According to DFT-r2SCAN, LiBaP (P-6m2, No. 187) has a mass per unit volume of 3.81 g/cm^3, a decomposition energy ΔEd (compound minus competing phases) of 39 meV per atom and a cohesion energy of 3.40 eV/atom.

At the DFT-r2SCAN level, Gd3InO6 (R-3) shows a mass per unit volume of 7.53 g/cm^3, a decomposition energy ΔEd (compound minus competing phases) of 8 meV per atom and a cohesion energy of 6.40 eV/atom.

According to DFT-r2SCAN, KCu2Se2 (I4/mmm) has a mass per unit volume of 5.02 g/cm^3, a decomposition energy ΔEd (compound minus competing phases) of -23 meV per atom, a cohesion energy of 3.39 eV/atom and a density of states at the Fermi energy of 0.52 per eV per atom.

At the DFT-r2SCAN level, Th3In2C (P4132, No. 213) shows a mass per unit volume of 10.44 g/cm^3, a decomposition energy ΔEd (compound minus competing phases) of 73 meV per atom, a cohesion energy of 5.40 eV/atom and a density of states at the Fermi energy of 1.00 per eV per atom.